{"compound": "MoO2(CH3)Cl on Mo(110)", "method": "rev-vdW-DF2", "minimum Mo(ads)-Mo(surf) bond distance [Å]": 2.48, "shortest C-Mo distance (adsorbate C, surface Mo) [Å]": 2.54, "shortest H-Mo distance (adsorbate H, surface Mo) [Å]": 2.13, "shortest Cl-Mo distance (adsorbate Cl, surface Mo) [Å]": 2.71, "shortest O-Mo distance (adsorbate O, surface Mo) [Å]": 2.09, "Mo–C bond length in the adsorbate [Å]": 2.17}
{"compound": "adsorption structure of MoCl5 on bare, non-hydroxylated β-Mo2N(001)", "system": "coverage 0.69 per nm², intact", "method": "r²SCAN+rVV10", "remark": "the surface is metastable, as it has a lower form", "shortest interfacial Mo–Mo bond (adsorbate–surface) [Å]": 2.98, "shortest adsorbate–surface Cl–Mo distance [Å]": 2.43, "largest Mo-Cl bond length change, adsorbed minus free molecule [Å]": 0.234}